First-principles data

compound; symmetry; system; method; result
Sb2Te3 (diantimony tritelluride); -; 2D form; DFT (PBE); ionization potential 4.92 eV
K6ZnS4; P63mc; +1.5% uniaxial strain along [11-20], other dimensions held; DFT-LDA; mean electron effective mass 0.33 electron masses
EuSnN2; P3m1, #156; -; PET-OMat-S (machine-learned potential); bulk modulus 83 GPa
Zn2Cl3Br; P-6m2, #187; -; DFT (PBE); theoretical band gap 0.79 eV